## amorphous Si2N2O slab bearing NH2 (1.7 nm⁻²), OH (3.4 nm⁻²) and NH (3.4 nm⁻²), reaction O-[C3H9Si]* + Ru(EtCp)2 → O-Ru(EtCp)* + [C3H9Si]EtCp (Ru(EtCp)2 = bis(ethylcyclopentadienyl)ruthenium) at a full inhibitor layer of (dimethylamino)trimethylsilane (bound by SiMe3(NMe2) + H* → SiC3H9* + C2H7N; 2.5 per nm²), less one molecule per cell,, slab cell with a surface area of 1.18 nm²
ωB97M-V//r2SCAN+rVV10 results
remark: not checked against measurements; a higher saddle may lie on the way; from a constrained structure, not a true saddle; its edge-sharing tetrahedra may be unusually reactive; one patch of a glass that a learned potential made; the slab has a lower form
energy of the transition state with respect to the separated reactants: 3.48 eV
activation energy E_a referenced to the adsorbed state: 4.40 eV

## dried a-SiO2 with strained, exposed Si sites and 1.4 free OH/nm², reaction [C6H5N]H* + Ru(EtCp)2 → [C6H5N]Ru(EtCp)* + EtCpH (Ru(EtCp)2 = bis(ethylcyclopentadienyl)ruthenium) at a full inhibitor layer of aniline (bound by aniline → C6H6N* + H*; 1.4 per nm²), slab cell with a surface area of 1.45 nm²
r2SCAN+rVV10 results
remark: not checked against measurements; one patch of a glass that a learned potential made; the slab has a lower form
energy of the transition state with respect to the separated reactants: 1.90 eV
activation energy E_a referenced to the adsorbed state: 2.87 eV
E(adsorbed products) − E(separated reactants): 0.90 eV
energy of the separated products relative to the separated reactants: 1.90 eV

## bare Pt(111), reaction [C5H4N]* + Hf(NMe2)4 → NMe2* + [C5H4N]Hf(NMe2)3* (Hf(NMe2)4 = tetrakis(dimethylamido)hafnium) at a full inhibitor layer of pyridine (bound by pyridine → C5H4N* + ½ H2; 4.2 per nm²), 1.67 nm² cell
optB88-vdW//r2SCAN+rVV10 results
remark: not checked against measurements; from a constrained structure, not a true saddle
energy of the transition state with respect to the separated reactants: 2.79 eV
activation energy E_a referenced to the adsorbed state: 3.66 eV

## bare W(110), reaction [C3H4F3S]* + HfCl4 → Cl* + [C3H4F3S]HfCl3 at a full inhibitor layer of CF3C2H4SH (bound by CF3C2H4SH → C3H4SF3* + ½ H2; 6.1 per nm²), less one molecule per cell,, 1.48 nm² cell
optB88-vdW//r2SCAN+rVV10 results
remark: not checked against measurements; from a constrained structure, not a true saddle; the reference layer relaxed to a lower form; the top may be a constrained point on the way into the layer
energy of the transition state with respect to the separated reactants: 1.19 eV

## native oxide of molybdenum, modeled as amorphous MoO3 with 4.1 OH per nm², reaction O-H* + Ru(EtCp)2 → O-Ru(EtCp)* + EtCpH (Ru(EtCp)2 = bis(ethylcyclopentadienyl)ruthenium) at a full inhibitor layer of 3-hexyne (bound by hexyne + H* → C6H11*; 2.7 per nm²), slab cell with a surface area of 1.46 nm²
HSE06-D3(BJ)//r2SCAN+rVV10 results
remark: not checked against measurements; a higher saddle may lie on the way; a lower path may exist; from a constrained structure, not a true saddle; one patch of a glass that a learned potential made
energy of the transition state with respect to the separated reactants: 2.28 eV
activation energy E_a referenced to the adsorbed state: 2.96 eV
E_TS(inhibited) − E_TS(uninhibited), each at its best site: 2.43 eV

## pristine Cu(111), reaction Co(CO)3(NO) → Co(CO)3* + NO* at a full inhibitor layer of aniline (bound by aniline → C6H6N* + ½ H2; 5.4 per nm²), less one molecule per cell,, slab cell with a surface area of 1.48 nm²
optB88-vdW//r2SCAN+rVV10 results
remark: not checked against measurements; from a constrained structure, not a true saddle; the top may be a constrained point on the way into the layer
energy of the transition state with respect to the separated reactants: 0.73 eV
E_TS(inhibited) − E_TS(uninhibited), each at its best site: 0.96 eV

## clean TiN(100), reaction [C6H5N]H* + AlH3(NMe3) → [C6H5N]AlH2(NMe3)* + H2 (AlH3(NMe3) = trihydrido(trimethylamine)aluminium) at a full inhibitor layer of aniline (bound by aniline → C6H6N* + ½ H2; 4.5 per nm²), slab cell with a surface area of 1.78 nm²
r2SCAN+rVV10 results
remark: not checked against measurements
energy of the transition state with respect to the separated reactants: 1.78 eV
E(adsorbed products) − E(separated reactants): 0.82 eV
energy of the separated products relative to the separated reactants: 0.60 eV

## a-HfO2 (6.7 OH/nm²), reaction O-[C3H9Si]* + Hf(NO3)4 → O-Hf(NO3)3* + [C3H9Si]NO3 at a full inhibitor layer of (dimethylamino)trimethylsilane (bound by SiMe3(NMe2) + H* → SiC3H9* + C2H7N; 2.5 per nm²), less one molecule per cell,, slab cell with a surface area of 1.19 nm²
HSE06-D3(BJ)//r2SCAN+rVV10 results
remark: not checked against measurements; one patch of a glass that a learned potential made
energy of the transition state with respect to the separated reactants: 0.08 eV
activation energy E_a referenced to the adsorbed state: 2.10 eV
E(adsorbed products) − E(separated reactants): -0.51 eV
energy of the separated products relative to the separated reactants: -0.08 eV

## clean NiAl(110), reaction [C4H9S]* + MoCl5 → Cl* + [C4H9S]MoCl4 at a full inhibitor layer of butanethiol (bound by BuSH → C4H9S* + ½ H2; 6.5 per nm²), less one molecule per cell,, slab cell with a surface area of 0.92 nm²
r2SCAN+rVV10 results
remark: not checked against measurements; a lower path may exist; from a constrained structure, not a true saddle; the reference layer relaxed to a lower form; the top may be a constrained point on the way into the layer
energy of the transition state with respect to the separated reactants: -0.41 eV

## bare (010) surface plane of NiSi (Pnma indexing, shortest cell edge along b), reaction Hf(NMe2)4 → C8H23HfN4* + H* (by C-H scission; Hf(NMe2)4 = tetrakis(dimethylamido)hafnium) at a full inhibitor layer of butanethiol (bound by BuSH → C4H9S* + H*; 4.4 per nm²), less one molecule per cell,, slab cell with a surface area of 1.13 nm²
optB88-vdW//r2SCAN+rVV10 results
remark: not checked against measurements; the inhibitors move aside, over an unknown barrier; the reference layer relaxed to a lower form; the slab has a lower form
energy of the transition state with respect to the separated reactants: 1.00 eV
E_TS(inhibited) − E_TS(uninhibited), each at its best site: 2.57 eV

## native cobalt oxide, modelled as wurtzite CoO(0001) with 5.7 bridging OH/nm², reaction O-H* + Hf(NMe2)4 → O-Hf(NMe2)3* + HNMe2 (Hf(NMe2)4 = tetrakis(dimethylamido)hafnium) at a full inhibitor layer of ethanol (bound by EtOH + OH* → C2H5O* + H2O; 5.7 per nm²), less one molecule per cell,, slab cell with a surface area of 1.40 nm²
optB88-vdW//r2SCAN+rVV10 results
remark: not checked against measurements; this method nearly closes the oxide's gap
energy of the transition state with respect to the separated reactants: 0.81 eV
activation energy E_a referenced to the adsorbed state: 1.67 eV
E(adsorbed products) − E(separated reactants): -0.18 eV
energy of the separated products relative to the separated reactants: -0.14 eV

## bare Mo(110), reaction [C4H9S]* + AlCl3 → Cl* + [C4H9S]AlCl2 at a full inhibitor layer of butanethiol (bound by BuSH → C4H9S* + ½ H2; 5.9 per nm²), 1.54 nm² cell
optB88-vdW//r2SCAN+rVV10 results
remark: not checked against measurements; from a constrained structure, not a true saddle; the products lie above the transition state; the top may be a constrained point on the way into the layer
energy of the transition state with respect to the separated reactants: 1.72 eV